With N12, we obtain for TaAu5 (P-62m) a near-Fermi-level density of states (DOS, window half-width ≈ 0.2 eV) of 0.397 states/eV per atom. Calculations on CdInGaTe2S2 (P1) with PET-MAD-S 1.6 (machine-learned potential) yield a VRH shear modulus G of 18.03 GPa, a Young's modulus E in the Hill approximation of 45.86 GPa, a polycrystalline Poisson's ratio ν (Hill average) of 0.272, a polycrystalline longitudinal sound velocity of 3.385 km/s, a transverse sound velocity v_t of the polycrystalline aggregate of 1.895 km/s and a Debye temperature from elastic wave velocities of 204.1 K.